DFT results

According to r2SCAN+rVV10 shifted to the HSE06 gap, NaBiSn2Br8 [P2/m] has a long-wavelength refractive index of 2.27, an electronic part of the relative permittivity (εel) of 5.15, a real part of the complex refractive index at 589 nm of 2.48, a zero-frequency electronic birefringence Δn(0) of 0.052, a birefringence Δn at 589 nm of 0.140 and an absorption threshold for vertical transitions at α = 1 μm⁻¹ of 2.76 eV.
According to r2SCAN+U, Mg30CoNbO32 [P4/mmm] has a V/N of 9.4 Å^3/atom.
According to r2SCAN meta-GGA, Sr2ZnSnSe5 [Cmc21] has a band gap Eg neglecting spin-orbit coupling (r2SCAN) of 0.28 eV.
At the r2SCAN meta-GGA level, Ga2SiO4F2 [Pnma] shows a per-atom electron population of the occupied Ga(4s) states of 0.5, a gallium 4s band centre (filled states only, valence band top at zero) of -6.35 eV, a per-atom electron population of the occupied Ga(4p) states of 0.7, a gallium 4p band centre (filled states only, valence band top at zero) of -4.27 eV, a per-atom electron population of the occupied Si(3p) states of 0.9 and a silicon 3p band centre (filled states only, valence band top at zero) of -4.08 eV.
According to r2SCAN meta-GGA, Zr6In2ON [I4/mmm] has a free-carrier plasma frequency of 2.57 eV, an RMS Fermi velocity of 2.36 ×10⁵ m/s, a ρ0 × λ of 19.9 ×10⁻¹⁶ Ω m², an ωp,min of 2.56 eV, a Drude plasma energy (maximum over directions) of 2.58 eV and a best-axis ρλ of 19.0 ×10⁻¹⁶ Ω m².
According to HSE06 hybrid DFT, MgFeF4 [P-1] has a magnitude of the largest Fe magnetic moment within atomic spheres of 3.42 μB.
At the r2SCAN meta-GGA level, SrPd12B6 [R-3m] shows a minimum Pd–B interatomic distance of 2.20 Å and a minimum Sr–Pd interatomic distance of 3.39 Å.
At the r2SCAN+rVV10 level, PbIrBr6 [C2/m] shows a R(450 nm) of 19 %, a R(550 nm) of 17 %, a R(633 nm) of 15 % and a R(650 nm) of 15 %.